LDA predicts that MnCdNi₂ in I4/mmm, #139 (in the MnCdAl₂ lattice) has a DOS near EF (about ±0.4 eV) of 0.666 states/eV per atom, a maximum local spin moment of 3.658 Bohr magnetons, a MCA energy (positive for easy-axis anisotropy) of -0.073 meV/atom, a MCA energy density (+ easy axis, − easy plane) of -0.800 MJ/m³ and an atomic orbital magnetic moment (most magnetic element) of 0.019 Bohr magnetons.
r2SCAN gives Co₂Ag₃Al₂ in C2/m, #12 (-0.8% (001) biaxial strain) a computed band gap Eg of 0.00 eV.